DFT results

At the rev-vdW-DF2 level, the reaction RuOF4(g) + 3 CO(g) → Ru(s) + 2 CF2O(g) + CO2(g) (remark: this method missed its lab check, putting depositions too far uphill) shows a ΔE_el for the reaction of -5.48 eV, a Δ_rG at 200 °C, p_i = 1 bar for every gas of -4.40 eV, a Δ_rG at 300 °C, p_i = 1 bar for every gas of -4.21 eV and a Δ_rG at 400 °C, p_i = 1 bar for every gas of -4.02 eV.
According to RPBE//rev-vdW-DF2, the reaction Mo((CH3)3CN)2Cl2(g) + 3 H2(g) → Mo(s) + 2 CH3CN(g) + 4 CH4(g) + 2 HCl(g) (remark: this method missed its lab check, putting depositions too far uphill) has a ΔE_el for the reaction of 0.14 eV, a Δ_rG at 200 °C, p_i = 1 bar for every gas of -2.99 eV, a Δ_rG at 300 °C, p_i = 1 bar for every gas of -3.62 eV and a Δ_rG at 400 °C, p_i = 1 bar for every gas of -4.24 eV.
At the r2SCAN+rVV10//rev-vdW-DF2 level, the reaction Rh(CH2CHCH2)(CO)2(g) + 1/4 N2H4(g) → Rh(s) + CH3CHCH2(g) + 2 CO(g) + 1/4 N2(g) (remark: this method missed its lab check, putting depositions too far uphill) shows a ΔE_el for the reaction of 0.68 eV, a Δ_rG at 200 °C, p_i = 1 bar for every gas of -0.80 eV, a Δ_rG at 300 °C, p_i = 1 bar for every gas of -1.09 eV and a Δ_rG at 400 °C, p_i = 1 bar for every gas of -1.36 eV.